{"compound": "Mn2Ga3", "space_group": "P4/m", "system": "(210) surface", "method": "DFT-r2SCAN", "surface energy [J/m²]": 1.13}
{"compound": "(130)-oriented Nb2Sr5O10 surface", "space_group": "Cmc2_1", "method": "DFT-r2SCAN", "surface energy [J/m²]": 0.84}
{"compound": "(120)-oriented ordered Mg0.2Zn0.8Te surface", "space_group": "I-4", "method": "r2SCAN+rVV10", "surface energy [J/m²]": 0.44}
{"compound": "(100)-oriented Al2Ca3P4 surface", "space_group": "C2/c", "method": "r2SCAN+rVV10", "surface energy [J/m²]": 0.89}
{"compound": "Ca2LaZn", "space_group": "I4/mmm", "system": "(114) surface", "method": "r2SCAN+rVV10", "remark": "perhaps lowered by a distortion", "surface energy [J/m²]": 0.82}
{"compound": "(10-2)-oriented Bi3PrSe6 surface", "space_group": "P2_1/m", "method": "r2SCAN+rVV10", "remark": "perhaps lowered by a distortion", "surface energy [J/m²]": 0.42}
{"compound": "(10-10)-oriented Bi3CuZr5 surface", "space_group": "P6_3/mcm", "method": "r2SCAN+rVV10", "surface energy [J/m²]": 1.27}
{"compound": "(210)-oriented Rh4YGe2 surface", "space_group": "Pnma", "method": "DFT-r2SCAN", "surface energy [J/m²]": 1.70}